Calculated properties

freestanding anatase (I41/amd) TiO2 (101) slab with 6 cation layers, p(2×1), clean surfaces, 1 Ce on Ti sites per 39 Å², dopants in the top cation layer / PBEsol on r2SCAN+rVV10 geometries (remark: not checked against measurements) / solution energy (taking up fluorite CeO2 and giving off rutile TiO2) 1.048 eV per Ce / change on doping in the vacuum-level step (face near the dopants minus far face) -1.39 eV
slab model of the monoclinic ZrO2 (-111) surface (P21/c, free-standing, 6 cation layers), bare surfaces, 1 Ce at Zr sites per 44 Å² cell, dopants in the surface cation layer / LDA on r2SCAN+rVV10 geometries (remark: not checked against measurements) / solution energy (taking up fluorite CeO2 and giving off monoclinic ZrO2) -0.146 eV per Ce / change on doping in the vacuum-level step (face near the dopants minus far face) -0.37 eV
slab model of the monoclinic HfO2 (001) surface (P21/c, free-standing, 6 cation layers), 2×1, bare, 1 Ce for Hf per cell (53 Å²), dopants in the cation layer just beneath the outermost one / one-shot HSE06 on r2SCAN+rVV10 orbitals and geometries (remark: not checked against measurements) / solution energy (taking up fluorite CeO2 and giving off monoclinic HfO2) 0.620 eV per Ce